Compound; Case; Theory; Remark; Binding energy (positive if bound) relative to a free NH radical (charge +1 before and after) [eV]; Binding energy (positive if bound) relative to a free NH radical (charge 0 before and after) [eV]; Binding energy (positive if bound) relative to a free NH radical (Fermi level at the CBM of amorphous InGaZnO4) [eV]
an O vacancy with added NH near the interface of amorphous SiO2 on amorphous InGaZnO4; 1.2 Å into the amorphous InGaZnO4 from interface 2; HISS; "one site in one model; not checked against measurements"; 3.23; 4.62; 4.62